Within HSE06, a Si vacancy with added 2 H near the interface of SiO2 on the polar faces of 4H-SiC (0.7 Å into the 4H-SiC from interface 1, the Si face, (0001), of 4H-SiC against SiO2) (remark: one site in one model; this method missed its lab check) is found to have an ε(-1/-2) − E_VBM, 4H-SiC of 1.85 eV.
interstitial carbon near the 4H-SiC(0001)/Al₂O₃ interface (0.6 Å into the amorphous Al2O3 from interface 2, the C face, (000-1), of 4H-SiC against Al2O3, bonded to 1 C + 1 O at charge +2, bonded to 1 Al + 1 C + 1 O at charge -4) was studied in r2SCAN (remark: one site in one model; a metastable level in HSE06; includes a wider rearrangement of the stack; not converged with the cell's size; the same calculation in HSE06 missed its lab check), where its ε(-1/-2) − E_VBM, 4H-SiC equals 0.76 eV, its ε(-2/-3) − E_VBM, 4H-SiC equals 1.43 eV and its ε(-3/-4) − E_VBM, 4H-SiC equals 1.14 eV.